Simulation summary

When Cu2MgZrO4 (copper magnesium zirconium oxide) in P2/m, no. 10 is calculated with r²SCAN, the formation energy from the elements is -2.27 eV/atom. We ran r2SCAN+rVV10 on SrInSnBr5 (strontium indium tin bromide) in P2_1/c, no. 14 and found that its formation energy from the elements is -1.41 eV/atom. We ran r²SCAN on Al1 Ba1 Ga26 Nb1 O5 Ti8(001) surface in Amm2, no. 38 and found that its surface energy σ is 0.63 J m-2. We ran r²SCAN on Nb3Pd in Pm-3n (element: Pd) and found that its surface energy γ of the lowest-energy face in its most stable termination is 1.80 J m-2, its work function Φ for the most stable facet and termination is 4.44 eV and its exposed Pd fraction on the most stable surface (top view) is 80 %. When TiV2Mn2Co intermetallic in P-3m1, no. 164 is calculated with r²SCAN, the average volume per atom is 12.2 Å³/atom. We ran r2SCAN+rVV10 on a (100) slab of Ta3Ir4Al2Sb3 (tantalum iridium aluminum antimonide) in P-43m, no. 215 and found that its work function φ is 4.21 eV. When Ag1 Mn1 O6 Te1 in C2, no. 5 is calculated with r2SCAN+U, the formation energy from the elements is -1.17 eV/atom. We ran r2SCAN+rVV10 on LaRu2B2 in Fddd and found that its volumetric mass density is 8.03 g/cm³, its energy relative to competing phases is -56 meV atom⁻¹, its cohesion energy is 6.62 eV/atom and its DOS at the Fermi level is 0.38 per eV per atom. We ran r²SCAN on LuTa4Re3Os2 intermetallic in P4/mmm, no. 123 and found that its formation energy from the elements is -0.50 eV/atom. When Co2 H2 Ni13 O32 Zn15 in Cm, no. 8 is calculated with r2SCAN+U, the volumetric mass density is 6.59 g/cm³ and the energy relative to competing phases is 90 meV atom⁻¹. When HfV2MoO10 (hafnium vanadium molybdenum oxide) in Pmn2_1, no. 31 is calculated with G0W0 from r2SCAN, before the exciton, the one-shot GW bandgap before subtracting the exciton binding energy is 3.75 eV. We ran r2SCAN+D4 on a (001) slab of YCuI4 (yttrium copper iodide) in C2/m, no. 12 and found that its surface energy σ is 0.09 J m-2.